DFT results

With optB88-vdW//rev-vdW-DF2, we obtain for the reaction Si2H6* → SiH3SiH2* + H* on Si-terminated tetragonal MoSi2(112) precovered with 4.0 PF3 per nm² (1.24 nm² cell) (remark: the same calculation in rev-vdW-DF2 missed its lab check on clean surfaces' barriers; the surface itself rearranges; the layer rearranges into a lower form than its reference; an adsorbed state may be short-lived; the layer has a lower arrangement that the search missed; counts from the reactant's rearranged layer; the top may be too high, as its layer is in a higher form than the reactant's; the search may have missed a lower arrangement of the layer) an ETS − EIS, with the adsorbed reactant as initial state of 0.55 eV. With optB88-vdW//rev-vdW-DF2, we obtain for the reaction CH3C(CH2)NC(CH3)NCH(CH2)CH2* → CH2CH(CH2)NC(CH3)NC(CH2)CH2* + H* on Al-terminated NiAl(100) (remark: the same calculation in rev-vdW-DF2 missed its lab check) an ETS − EIS, with the adsorbed reactant as initial state of 0.69 eV. With r2SCAN+rVV10//rev-vdW-DF2, we obtain for the reaction AlH(CH3)2* → Al(CH3)2* + H* on Al-terminated θ-CuAl2(001) precovered with 2.2 hfac per nm² (1.83 nm² cell, hfac: hexafluoroacetylacetonate) (remark: the same calculation in rev-vdW-DF2 missed its lab check on clean surfaces' barriers; the layer rearranges into a lower form than its reference; the layer has a lower arrangement that the search missed; counts from the reactant's rearranged layer; the search may have missed a lower arrangement of the layer) an ETS − EIS, with the adsorbed reactant as initial state of 0.62 eV and a reverse activation barrier from the separately adsorbed products of 0.53 eV. Calculations on the reaction Ir(CH2CHCH2)3* → Ir(CH2CHCH2)2* + CH2CHCH2* on Ir(111) precovered with 7.4 O per nm² (1.61 nm² cell) with optB88-vdW//rev-vdW-DF2 (remark: the same calculation in rev-vdW-DF2 missed its lab check on clean surfaces' barriers) yield an ETS − EIS, with the adsorbed reactant as initial state of 0.36 eV. Calculations on cyclo[CH2CH2CH2CH2CH2]* → cyclo[CH2CH2CH2CH2CH]* + H* on Si/Ti-terminated Ti5Si3(0001) with rev-vdW-DF2 (remark: this method missed its lab check; the program warned about an electronic state) yield an ETS − EIS, with the adsorbed reactant as initial state of 0.23 eV and a saddle-point energy with respect to the gaseous reactant of -0.41 eV. Calculations on the reaction cyclo[CCHCH(O)CHCH]* → CHCCHCHCHO* on Pt(111) with r2SCAN+rVV10//rev-vdW-DF2 (remark: the same calculation in rev-vdW-DF2 missed its lab check) yield an ETS − EIS, with the adsorbed reactant as initial state of 0.90 eV. Calculations on the reaction CH3CH2I* → CH3CHI* + H* on Ru(0001) precovered with 2.9 TMM per nm² (1.02 nm² cell, tmm: trimethylenemethane) with r2SCAN+rVV10//rev-vdW-DF2 (remark: the same calculation in rev-vdW-DF2 missed its lab check on clean surfaces' barriers; further bonds break past the saddle) yield an ETS − EIS, with the adsorbed reactant as initial state of 1.18 eV, a reverse activation barrier from the separately adsorbed products of 1.15 eV and a saddle-point energy with respect to the gaseous reactant of 0.78 eV. Calculations on the reaction Rh(acac)(cod)* → Rh(cyclo[CCH2CH2CHCHCH2CH2CH])(acac)* + H* on Rh(211) precovered with 7.3 CO per nm² (1.78 nm² cell, acac: acetylacetonate, cod: 1,5-cyclooctadiene) with optB88-vdW//rev-vdW-DF2 (remark: the same calculation in rev-vdW-DF2 missed its lab check on clean surfaces' barriers) yield an ETS − EIS, with the adsorbed reactant as initial state of 0.93 eV, a saddle-point energy with respect to the gaseous reactant of -1.29 eV and a difference in gas-referenced transition-state energy between the covered and clean surfaces (covered − clean) of 1.90 eV. With optB88-vdW//rev-vdW-DF2, we obtain for the reaction Co(acac)2* → Co(CH3C(O)CHC(CH2)O)(acac)* + H* on Co/Si-terminated CoSi(100) precovered with 1.9 acac per nm² (1.56 nm² cell, acac: acetylacetonate) (remark: the same calculation in rev-vdW-DF2 missed its lab check on clean surfaces' barriers) an ETS − EIS, with the adsorbed reactant as initial state of 1.17 eV. With r2SCAN+rVV10//rev-vdW-DF2, we obtain for CH3CH2I(ads) → CH3CHI(ads) + H(ads) on Mo(110) at an I precoverage of 5.3 nm⁻² (periodic surface cell of 1.12 square nanometres) (remark: the same calculation in rev-vdW-DF2 missed its lab check on clean surfaces' barriers; the barrier may be too high, as the path starts above the reactants' lowest state; the layer rearranges into a higher form than its reference, and a lower one may exist) an ETS − EIS, with the adsorbed reactant as initial state of 1.24 eV and a saddle-point energy with respect to the gaseous reactant of 0.34 eV. With rev-vdW-DF2, we obtain for the reaction CuH* → Cu* + H* on Al/Cu-terminated η2-CuAl(001) (axes b < c < a) (remark: this method missed its lab check) an ETS − EIS, with the adsorbed reactant as initial state of 1.01 eV. Calculations on the transfer of N(CH3)2 from adsorbed Al(N(CH3)2)F to the Al-terminated Ni2Al3(10-11) surface leaving adsorbed AlF with r2SCAN+rVV10//rev-vdW-DF2 (remark: the same calculation in rev-vdW-DF2 missed its lab check) yield an ETS − EIS, with the adsorbed reactant as initial state of 0.89 eV. Calculations on Hf(NH2)I3(ads) → HfI3(ads) + NH2(ads) on mixed-terminated (Hf/N) HfN(100) with RPBE//rev-vdW-DF2 yield an ETS − EIS, with the adsorbed reactant as initial state of 1.43 eV. With rev-vdW-DF2, we obtain for the reaction NiCp(NO)* → Ni(NO)* + (Cp)* on Ni/Si-terminated NiSi(111) precovered with 2.6 Si per nm² (periodic surface cell of 1.16 square nanometres) (remark: this method missed its lab check on clean surfaces' barriers; an adsorbed state may be short-lived; the path may rise further; only an estimate, as no saddle converged) an ETS − EIS, with the adsorbed reactant as initial state of 0.98 eV. With rev-vdW-DF2, we obtain for SiClI3(a) → SiClI2(a) + I(a) on CoSi2(110)-Co/Si (remark: this method missed its lab check) an ETS − EIS, with the adsorbed reactant as initial state of 0.07 eV and a saddle-point energy with respect to the gaseous reactant of -1.07 eV. Calculations on the reaction CH3C(O)CHC(CH2)O* → CH3C(O)CHCCH2* + O* on Si-terminated IrSi(011) (axes b < a < c) precovered with 2.5 OH per nm² (1.57 nm² cell) with RPBE//rev-vdW-DF2 yield an ETS − EIS, with the adsorbed reactant as initial state of 1.06 eV, a reverse activation barrier from the separately adsorbed products of 0.23 eV and a difference in gas-referenced transition-state energy between the covered and clean surfaces (covered − clean) of -0.08 eV.